Computed values

Mo1 Nb2 Ni1 (Fm-3m, cubic), fixed Nb2MoRu cell by HSE06 (remark: doubtful) → ν (Hill average) 0.344, longitudinal sound velocity vl (polycrystalline) 5.600 km s⁻¹, transverse wave speed cT in a polycrystalline solid 2.734 km s⁻¹, Debye temperature ΘD from the average sound velocity 363.2 K
Hf6 Si1 Sn1 (Pm-3, cubic) by HSE06 → ν (Hill average) 0.323, longitudinal sound velocity vl (polycrystalline) 3.856 km s⁻¹, transverse wave speed cT in a polycrystalline solid 1.970 km s⁻¹, Debye temperature ΘD from the average sound velocity 239.0 K
NbIrPb (F-43m) by r2SCAN → ν (Hill average) 0.343, longitudinal sound velocity vl (polycrystalline) 4.384 km s⁻¹, transverse wave speed cT in a polycrystalline solid 2.141 km s⁻¹, Debye temperature ΘD from the average sound velocity 260.7 K
Be4OsGe (F-43m) by PBEsol → ν (Hill average) 0.305, longitudinal sound velocity vl (polycrystalline) 5.874 km s⁻¹, transverse wave speed cT in a polycrystalline solid 3.109 km s⁻¹, Debye temperature ΘD from the average sound velocity 487.8 K
Cr1 Pt2 W1 (Cmmm, orthorhombic) by PBEsol (remark: not the ground state) → ν (Hill average) 0.263, longitudinal sound velocity vl (polycrystalline) 5.156 km s⁻¹, transverse wave speed cT in a polycrystalline solid 2.922 km s⁻¹, Debye temperature ΘD from the average sound velocity 398.4 K
Cd3SbI3 (Pm-3m) by optB88-vdW → ν (Hill average) 0.305, longitudinal sound velocity vl (polycrystalline) 3.149 km s⁻¹, transverse wave speed cT in a polycrystalline solid 1.668 km s⁻¹, Debye temperature ΘD from the average sound velocity 172.5 K
Al1 Fe1 Mg1 Nb1 (F-43m, cubic) by N12 → ν (Hill average) 0.334, longitudinal sound velocity vl (polycrystalline) 6.031 km s⁻¹, transverse wave speed cT in a polycrystalline solid 3.009 km s⁻¹, Debye temperature ΘD from the average sound velocity 414.2 K
Mo7Ni (Im-3m) by PBEsol → ν (Hill average) 0.322, longitudinal sound velocity vl (polycrystalline) 6.360 km s⁻¹, transverse wave speed cT in a polycrystalline solid 3.258 km s⁻¹, Debye temperature ΘD from the average sound velocity 442.7 K
Fe1 Ta3 (Pm-3n, cubic) by PBEsol → ν (Hill average) 0.313, longitudinal sound velocity vl (polycrystalline) 4.822 km s⁻¹, transverse wave speed cT in a polycrystalline solid 2.514 km s⁻¹, Debye temperature ΘD from the average sound velocity 333.4 K
Cu3 Mo1 Te4 (P-43m, cubic) by PBEsol → ν (Hill average) 0.275, longitudinal sound velocity vl (polycrystalline) 3.024 km s⁻¹, transverse wave speed cT in a polycrystalline solid 1.684 km s⁻¹, Debye temperature ΘD from the average sound velocity 193.6 K
Ba3 In1 O1 (Pm-3m, cubic) by PBEsol → ν (Hill average) 0.293, longitudinal sound velocity vl (polycrystalline) 3.249 km s⁻¹, transverse wave speed cT in a polycrystalline solid 1.758 km s⁻¹, Debye temperature ΘD from the average sound velocity 184.4 K
Fe3 S4 Zn1 (P-43m, cubic) by r2SCAN (remark: not the ground state; doubtful) → ν (Hill average) 0.355, longitudinal sound velocity vl (polycrystalline) 4.753 km s⁻¹, transverse wave speed cT in a polycrystalline solid 2.252 km s⁻¹, Debye temperature ΘD from the average sound velocity 302.0 K
Au3 P1 S4 (P-43m, cubic) by PBEsol → ν (Hill average) 0.445, longitudinal sound velocity vl (polycrystalline) 3.543 km s⁻¹, transverse wave speed cT in a polycrystalline solid 1.119 km s⁻¹, Debye temperature ΘD from the average sound velocity 138.6 K
Pt1 W3 (Pm-3n, cubic) by r2SCAN → ν (Hill average) 0.346, longitudinal sound velocity vl (polycrystalline) 4.831 km s⁻¹, transverse wave speed cT in a polycrystalline solid 2.341 km s⁻¹, Debye temperature ΘD from the average sound velocity 312.9 K
F6 Mn1 Ti1 (Fm-3m, cubic) by r2SCAN → ν (Hill average) 0.330, longitudinal sound velocity vl (polycrystalline) 6.577 km s⁻¹, transverse wave speed cT in a polycrystalline solid 3.313 km s⁻¹, Debye temperature ΘD from the average sound velocity 442.9 K
L21 TiFe2Si by PBEsol → ν (Hill average) 0.241, longitudinal sound velocity vl (polycrystalline) 8.155 km s⁻¹, transverse wave speed cT in a polycrystalline solid 4.766 km s⁻¹, Debye temperature ΘD from the average sound velocity 702.5 K
Cl6 Cs1 Ta1 (F-43m, cubic) by PBEsol → ν (Hill average) 0.334, longitudinal sound velocity vl (polycrystalline) 1.613 km s⁻¹, transverse wave speed cT in a polycrystalline solid 0.805 km s⁻¹, Debye temperature ΘD from the average sound velocity 83.19 K
Te2 Ti1 (Pa-3, cubic) by rev-vdW-DF2 → ν (Hill average) 0.334, longitudinal sound velocity vl (polycrystalline) 4.034 km s⁻¹, transverse wave speed cT in a polycrystalline solid 2.013 km s⁻¹, Debye temperature ΘD from the average sound velocity 226.0 K
Al1 Cl6 Cs2 Tl1 (Fm-3m, cubic), fixed Cs2TlRhCl6 cell by PBEsol → ν (Hill average) 0.345, longitudinal sound velocity vl (polycrystalline) 3.217 km s⁻¹, transverse wave speed cT in a polycrystalline solid 1.564 km s⁻¹, Debye temperature ΘD from the average sound velocity 170.2 K
A15 Ta3Au by PBEsol → ν (Hill average) 0.347, longitudinal sound velocity vl (polycrystalline) 4.260 km s⁻¹, transverse wave speed cT in a polycrystalline solid 2.064 km s⁻¹, Debye temperature ΘD from the average sound velocity 266.8 K
Co1 Pb1 Rh2 (I4/mmm, tetragonal) by PBEsol → ν (Hill average) 0.360, longitudinal sound velocity vl (polycrystalline) 4.559 km s⁻¹, transverse wave speed cT in a polycrystalline solid 2.134 km s⁻¹, Debye temperature ΘD from the average sound velocity 290.6 K
Ni3 Se4 (Fd-3m, cubic) by r2SCAN → ν (Hill average) 0.338, longitudinal sound velocity vl (polycrystalline) 4.826 km s⁻¹, transverse wave speed cT in a polycrystalline solid 2.385 km s⁻¹, Debye temperature ΘD from the average sound velocity 307.3 K
Co1 Fe1 Rh1 V1 (Pmmm, orthorhombic) by r2SCAN (remark: doubtful) → ν (Hill average) 0.302, longitudinal sound velocity vl (polycrystalline) 5.850 km s⁻¹, transverse wave speed cT in a polycrystalline solid 3.114 km s⁻¹, Debye temperature ΘD from the average sound velocity 446.7 K
Ir1 V7 (Im-3m, cubic) by r2SCAN → ν (Hill average) 0.419, longitudinal sound velocity vl (polycrystalline) 5.662 km s⁻¹, transverse wave speed cT in a polycrystalline solid 2.111 km s⁻¹, Debye temperature ΘD from the average sound velocity 301.7 K
BaTaO3 (Pm-3m) by PBEsol+U → ν (Hill average) 0.282, longitudinal sound velocity vl (polycrystalline) 6.046 km s⁻¹, transverse wave speed cT in a polycrystalline solid 3.329 km s⁻¹, Debye temperature ΘD from the average sound velocity 464.1 K
Ge1 In1 Li1 (F-43m, cubic), fixed LiInSn cell by optB88-vdW → ν (Hill average) 0.060, longitudinal sound velocity vl (polycrystalline) 3.085 km s⁻¹, transverse wave speed cT in a polycrystalline solid 2.111 km s⁻¹, Debye temperature ΘD from the average sound velocity 228.5 K
K1 N2 V1 (Fd-3m, cubic) by PBEsol → ν (Hill average) 0.371, longitudinal sound velocity vl (polycrystalline) 7.289 km s⁻¹, transverse wave speed cT in a polycrystalline solid 3.304 km s⁻¹, Debye temperature ΘD from the average sound velocity 429.2 K
Ir4 Mg1 Sc1 (F-43m, cubic), fixed MgYIr4 cell by PBEsol → ν (Hill average) 0.325, longitudinal sound velocity vl (polycrystalline) 4.586 km s⁻¹, transverse wave speed cT in a polycrystalline solid 2.336 km s⁻¹, Debye temperature ΘD from the average sound velocity 303.8 K
Po3 Sc4 Te1 (Pm-3m, cubic) by optB88-vdW → ν (Hill average) 0.325, longitudinal sound velocity vl (polycrystalline) 3.541 km s⁻¹, transverse wave speed cT in a polycrystalline solid 1.804 km s⁻¹, Debye temperature ΘD from the average sound velocity 198.9 K
Al3 Ga1 Mn4 Nb4 Ni4 (P-43m, cubic) by PBEsol → ν (Hill average) 0.371, longitudinal sound velocity vl (polycrystalline) 6.033 km s⁻¹, transverse wave speed cT in a polycrystalline solid 2.734 km s⁻¹, Debye temperature ΘD from the average sound velocity 390.6 K
Al3 N4 Sc1 (P-43m, cubic) by HSE06 → ν (Hill average) 0.300, longitudinal sound velocity vl (polycrystalline) 9.674 km s⁻¹, transverse wave speed cT in a polycrystalline solid 5.173 km s⁻¹, Debye temperature ΘD from the average sound velocity 765.1 K
TaAgCu4 (F-43m) by PBEsol → ν (Hill average) 0.297, longitudinal sound velocity vl (polycrystalline) 5.114 km s⁻¹, transverse wave speed cT in a polycrystalline solid 2.750 km s⁻¹, Debye temperature ΘD from the average sound velocity 388.9 K